spinel Co₃S₄ by WC → density of states within about 0.4 eV of the Fermi level 0.655 states/eV per atom
Hf2ZrCN2 (I4mm), Ti substituting for Hf (next to 1 C and 5 N), 25% Ti by TPSS → density of states within about 0.4 eV of the Fermi level 0.285 states/eV per atom